Simulation summary

AlAs$_{6}$In$_{5}$ [#115] / DFT (r2SCAN) / mean electron effective mass: 0.03 electron masses
Cd4Mg3Se2Te5 [R3m] / AK13 / mean electron effective mass: 0.34 electron masses
ordered Mg$_{0.8}$Zn$_{0.2}$S [#160] / DFT (r2SCAN) / mean electron effective mass: 0.27 electron masses
CdS$_{3}$Sn [#148] / HSE06+D3(BJ) / mean electron effective mass: 0.13 electron masses